First-principles data

compound  symmetry  theory  computed E_g [eV]
Li2MgSe2  P-3m1, #164  HSE06  3.79
TaNbSe4S2  Pm  r2SCAN+rVV10  0.00
MoP2H  R-3m, #166  evGW0  1.02
Bi2NbSbO8  C2, #5  HSE06  3.43